Simulation summary

Mg4Ag3 (space group R-3), neutral missing Ag atom, periodic cell with 28 atoms by DFT-PBEsol (remark: doubtful) -> density of states within about 0.4 eV of the Fermi energy 0.331 states/eV per atom
Pd3Bi2S2 (space group I213), neutral missing Bi atom, periodic cell with 28 atoms by DFT-HSE06 -> density of states within about 0.4 eV of the Fermi energy 0.215 states/eV per atom
Ti4V2C3N3 (space group P4mm) by DFT-r2SCAN -> density of states within about 0.4 eV of the Fermi energy 0.412 states/eV per atom
TiHfTaSe6 (space group P1), neutral missing Se atom (next to 2 Hf and 1 Ta), periodic cell with 36 atoms by rev-vdW-DF2 -> density of states within about 0.4 eV of the Fermi energy 0.428 states/eV per atom
PtNi5Al6 (space group Cmmm), neutral Ni vacancy (site 3 of 3), 36-atom cell by DFT-r2SCAN -> density of states within about 0.4 eV of the Fermi energy 0.401 states/eV per atom
Y3AuAl3Si2 (space group P31m), neutral Au on the Y site, periodic cell with 54 atoms by rev-vdW-DF2 -> density of states within about 0.4 eV of the Fermi energy 0.451 states/eV per atom
Sb4Se3 (space group R-3m), Se-site Te (site 3 of 3), 16.7% Te doping by DFT (LDA) -> density of states within about 0.4 eV of the Fermi energy 0.112 states/eV per atom
Pd2Al (space group Pnma) by r2SCAN-L -> density of states within about 0.4 eV of the Fermi energy 0.358 states/eV per atom
BaPt2Al2 (space group Cmme) by mBEEF -> density of states within about 0.4 eV of the Fermi energy 0.536 states/eV per atom
Sc4AgCu2Ga (space group R-3m) by HSE12s -> density of states within about 0.4 eV of the Fermi energy 0.573 states/eV per atom
CaFeIrP2 (space group I-4m2), P-site Sb, on 1 of 10 sublattice sites by DFT (LDA) -> density of states within about 0.4 eV of the Fermi energy 0.472 states/eV per atom
Co23B6 (space group Fm-3m), Co-site Ge (next to 3 B), on 1 of 23 sublattice sites by mBEEF -> density of states within about 0.4 eV of the Fermi energy 0.764 states/eV per atom, spin polarisation near the Fermi level -54.12 %, net magnetic moment of the simulation cell (spin only) 32 Bohr magnetons, largest on-site spin moment 2.189 Bohr magnetons
Ni2InSn (space group Pmm2) by DFT-r2SCAN -> density of states within about 0.4 eV of the Fermi energy 0.481 states/eV per atom
NbRh (space group P4/mmm), Rh-site Cu, on 1 of 16 sublattice sites by DFT-HSE06 -> density of states within about 0.4 eV of the Fermi energy 0.665 states/eV per atom
Nb14B13S (space group C2) by r2SCAN+SOC -> density of states within about 0.4 eV of the Fermi energy 0.305 states/eV per atom
Zr2Rh2In (space group P4/mbm) by DFT-PBEsol -> density of states within about 0.4 eV of the Fermi energy 0.664 states/eV per atom
Co7Al (space group Fm-3m), Co-site Rh (next to 12 Co), on 1 of 28 sublattice sites by DFT-PBEsol -> density of states within about 0.4 eV of the Fermi energy 1.387 states/eV per atom, spin polarisation near the Fermi level -45.25 %, net magnetic moment of the simulation cell (spin only) 36.38 Bohr magnetons, largest on-site spin moment 1.460 Bohr magnetons
La6IrTe2 (space group P31m), P substituting for Te, 1 in 6 by r2SCAN+SOC -> density of states within about 0.4 eV of the Fermi energy 0.997 states/eV per atom
Ta3VCr7Al (space group P3m1), neutral missing Ta atom (next to 1 Al, 12 Cr and 3 Ta), periodic cell with 36 atoms by DFT-HSE06 -> density of states within about 0.4 eV of the Fermi energy 0.603 states/eV per atom
IrPt2Al3 (space group I4/mmm) by rev-vdW-DF2 -> density of states within about 0.4 eV of the Fermi energy 0.227 states/eV per atom
TaW (space group P-1), Ta-site Mo (site 3 of 4), on 1 of 16 sublattice sites by AM05 -> density of states within about 0.4 eV of the Fermi energy 0.664 states/eV per atom
HfZr2AuN (space group P4/mmm) by DFT-r2SCAN -> density of states within about 0.4 eV of the Fermi energy 0.587 states/eV per atom, G_VRH 85.09 GPa, Young's modulus E in the Hill approximation 219.7 GPa, enthalpy of mixing ΔH_mix from the Pm-3m end members Hf3AuN and Zr3AuN -0.283 meV/atom, ν (Hill average) 0.291, longitudinal wave velocity of the polycrystalline aggregate 5.130 km s⁻¹
TaMoAs2 (space group P-3m1), Mo-site Ti, on 1 of 9 sublattice sites by DFT-HSE06 -> density of states within about 0.4 eV of the Fermi energy 0.335 states/eV per atom
A15 Ta3Au by AM05 (remark: doubtful: the average over energy may be far from the value at the Fermi level itself, and can even change the other way) -> density of states within about 0.4 eV of the Fermi energy 1.121 states/eV per atom